First-principles data

mBEEF run on NbTe4 in C2/c, Bi substituting for Nb, 1 in 6 finished: calculated E_gap (HOMO-LUMO) = 0.000 eV
LC-ωPBE run on MgV2O6 in C2/c, In substituting for Mg, 1 in 4 (remark: doubtful: the k-mesh, or the interpolation on it, may be too coarse) finished: calculated E_gap (HOMO-LUMO) = 2.356 eV
r²SCAN+D4 run on Cd2OS in Pnma, No. 62, Cu_{Cd} (4-fold site), 1 in 16 finished: calculated E_gap (HOMO-LUMO) = 0.000 eV
DFT (r2SCAN) run on Rb4CuSi2O7 in P-1, neutral O vacancy (site 4 of 4), 28-atom cell finished: calculated E_gap (HOMO-LUMO) = 0.309 eV
hybrid DFT (HSE06) run on KGdPdO3 in C2/m, No. 12, neutral V_{Gd}, 36-atom cell finished: calculated E_gap (HOMO-LUMO) = 0.584 eV, largest atomic spin magnetic moment = 6.930 μB
r²SCAN+rVV10+SOC run on GeSb4STe6 in P-3m1, No. 164 finished: calculated E_gap (HOMO-LUMO) = 0.019 eV
WC run on ordered Sn0.1875Ge0.8125 in Cm, No. 8, neutral V_{Sn} (site 2 of 3), 32-atom cell finished: calculated E_gap (HOMO-LUMO) = 0.000 eV
hybrid DFT (HSE06) run on delafossite CuInO2 in R-3m, Pd substituting for In, 1 in 7 finished: calculated E_gap (HOMO-LUMO) = 1.155 eV, total spin moment m_s of the cell = 1 μB, largest atomic spin magnetic moment = 0.612 μB
hybrid DFT (HSE06) run on In2Ga3Al3N8 in Cm, No. 8, neutral V_{N} (site 4 of 8), 32-atom cell finished: calculated E_gap (HOMO-LUMO) = 0.000 eV, largest atomic spin magnetic moment = 0.052 μB
DFT-PBEsol run on Pb3CdTe4 in Cmmm, No. 65, Tl_{Pb} (site 2 of 2), 1 in 12 finished: calculated E_gap (HOMO-LUMO) = 0.000 eV
hybrid DFT (HSE06) run on Cu2InGaTe4 in I-42m, Ge substituting for Ga, 1 in 4 finished: calculated E_gap (HOMO-LUMO) = 0.000 eV
DFT (r2SCAN) run on wolframite-type MgMoO4, Ge_{O} (next to 1 Mg and 2 Mo), 1 in 16 (remark: doubtful: two programs disagree under PBEsol) finished: calculated E_gap (HOMO-LUMO) = 0.541 eV